* NbSiBr7Cl (space group C2/m): r2SCAN+rVV10 atomic volume 34.0 Å³/atom